First-principles data

| Crystal | Case | Method | Remark | ¹⁷O C_Q [MHz] | Quadrupolar asymmetry parameter ηQ |
|---|---|---|---|---|---|
| low-density non-crystalline InGaZnO4 (mass density 5.24 g/cm³) | O atom (bonded to 1 In, 1 Ga and 1 Zn; 2.56 Å from the defect) at an O vacancy holding one H (charge -1; as H on metal; the missing O was bonded to 1 In, 1 Ga and 1 Zn; nearest metals Zn at 1.5 Å, Ga at 1.9 Å, In at 2.2 Å, Zn at 2.7 Å and In at 3.1 Å) | r2SCAN | such values missed their lab check; a learned potential made the glass; metals trap two of the electrons, and in HSE06 such forms are almost never as stable as charge +1 | 5.37 | 0.41 |